DFT results

HSE06 ΔSCF on r2SCAN+rVV10 geometries run on fluorinated monoclinic HfO2(001), with 7.6 bridging F per nm², Cl atom (bonded to Cl) of intact adsorbed Cl2, coverage 0.95 per nm² (remark: its lab check passed, but had no case like this; one of several forms of this termination; the surface is metastable, as it has a lower form; less sure, as electrons probably drifted into a level that the hole pulls down) finished: BE(Cl 2p3/2) relative to E_vac of the surface prior to adsorption (single-line experimental calibration) = 206.08 eV